First-principles data

At the r2SCAN level, IrAu3 in #221 (lattice fixed to that of IrPd3) shows a mean Fermi velocity of 4.809 10⁵ m/s, a Drude plasma energy (mean over directions) of 6.098 eV and a resistivity times mean free path, ρλ (mean over directions) of 8.329 10⁻¹⁶ Ω m².

At the LDA level, LaSc2Zn in #123 (remark: doubtful) shows a mean Fermi velocity of 2.473 10⁵ m/s.

According to BEEF-vdW, AgMgSn in #107 (lattice fixed to that of AgInSn) (remark: doubtful) has a mean Fermi velocity of 10.08 10⁵ m/s.

At the HSE06 level, NiAs-type TiSe (biaxial ε_∥ = -2%, (11-20) plane) (remark: doubtful) shows a mean Fermi velocity of 3.368 10⁵ m/s.

According to LAK, Ca2PdIn in P4/mmm (remark: doubtful) has a mean Fermi velocity of 7.675 10⁵ m/s.

According to HISS, Lu2ZrIn in #123 (lattice fixed to that of Sc2ZrIn) (remark: doubtful) has a mean Fermi velocity of 4.944 10⁵ m/s.

At the HSE06 level, Sn2CuIn in #123 (remark: doubtful) shows a mean Fermi velocity of 11.39 10⁵ m/s.

According to LDA, Sn2SiC in #156 (remark: doubtful) has a mean Fermi velocity of 3.528 10⁵ m/s.

At the HSE06 level, CuAg in #164 (remark: doubtful) shows a mean Fermi velocity of 13.63 10⁵ m/s.

At the MS2 level, YZr2Al in P4/mmm (remark: doubtful) shows a mean Fermi velocity of 2.307 10⁵ m/s.

At the r2SCAN level, AgIn3 in P4/mmm shows a mean Fermi velocity of 10.59 10⁵ m/s, a Drude plasma energy (mean over directions) of 8.546 eV, a Drude plasma energy (in the basal plane) of 9.183 eV, a Drude plasma energy (along c) of 7.102 eV, a resistivity times mean free path, ρλ (mean over directions) of 9.208 10⁻¹⁶ Ω m² and a resistivity times mean free path, ρλ (in the basal plane) of 8.135 10⁻¹⁶ Ω m².

According to LDA (VWN), ZnZr3 in #25 has a mean Fermi velocity of 2.219 10⁵ m/s.